With r2SCAN+rVV10, we obtain for the short-circuited Re(0001)/Pca2_1-ZrO2(111)/Re(0001) heterostructure (6 cation planes thick, hcp Re strained to fit the film, abrupt single-domain model, polarization counted from cubic fluorite, at the interface that the polarization points toward) (remark: not checked against measurements) a distance from the film's outermost cations to the electrode's first plane of 2.71 Å, a buckling of the electrode's first plane of 0.20 Å, a Bader charge of the nearer half of the electrode of 0.28 e/nm², a mean Bader charge of the film's outermost O of -1.29 e and a greatest height of the film's O beyond its outermost cations of 1.07 Å.